Simulation summary

- MnTeMoO₆ (P2₁2₁2, orthorhombic), 2D slab, 2L: rVV10 (remark: not the ground state) cleavage energy 0.58 J/m2
- UAsSb (P4/nmm, tetragonal), point defect Si_As, 1/8 substitution: LDA density of states within about 0.4 eV of the Fermi level 2.042 states/eV per atom, spin polarisation near the Fermi level 3.68 %, net spin moment of the cell 0.796 μB, largest spin moment on one atom 1.539 μB
- fct iron platinum, point defect In_Pt, 1/16 substitution: r2SCAN lattice constant a 2.731 Å, lattice constant c 3.766 Å, mean distance from the doped site to its 12 nearest neighbours 2.764 Å, change in volume per atom 1.039 %
- B2 NiMn (Pm3̄m, cubic), point defect Pt_Mn, 1/16 substitution: LDA density of states within about 0.4 eV of the Fermi level 0.908 states/eV per atom, spin polarisation near the Fermi level -21.46 %, net spin moment of the cell 64.98 μB, largest spin moment on one atom 3.409 μB
- Pd₆Ag₂B (Fm3̄m, cubic), neutral point defect V_B, 36-atom host supercell: AM05 (remark: doubtful) density of states within about 0.4 eV of the Fermi level 0.752 states/eV per atom
- Y6NiBr10 (P-1), Te substituting for Br (site 4 of 5), 1 in 20: PBEsol substitution energy 1.74 eV
- In₄SnO₈ (C2/m, monoclinic), neutral point defect V_O (next to 4 In), 26-atom host supercell: revPBE0 calculated widest gap near the Fermi level 2.629 eV, calculated gap between filled and empty levels 2.629 eV
- (010) Ca₂AuGe₂ surface (C2/m, monoclinic), 8.9 Å thick film: PBEsol surface energy 1.10 J/m2
- GdCu2Si2 (I4/mmm): r2SCAN magnetic moment 1.41 μB/atom
- antiperovskite Y₃AlC, point defect Zn_Al, 1/8 substitution: r²SCAN0 largest spin moment on one atom 0.160 μB
- Ni₃In (Pm3̄m, cubic): revTPSS density of states within about 0.4 eV of the Fermi level 0.935 states/eV per atom, spin polarisation near the Fermi level -35.58 %, largest spin moment on one atom 0.282 μB
- NiRh₃Ag₂Cu₆ (I4mm, tetragonal): r2SCAN magnetic moment 0.27 μB/atom
- AgFeI₄ (I4̄, tetragonal): revM06 (remark: not the ground state; doubtful) calculated widest gap near the Fermi level 3.527 eV, calculated gap between filled and empty levels 3.527 eV
- PtSbS (P213), neutral S-on-Pt antisite, 24-atom cell, from the pure elements: PBEsol formation energy 2.08 eV
- (100) Ir₃RhAl₄ surface (I4/mmm, tetragonal), 6.3 Å thick film: HSE12 calculated band gap 0.00 eV
- LaTeO₄F (C2/m, monoclinic): PBEsol bulk modulus 44 GPa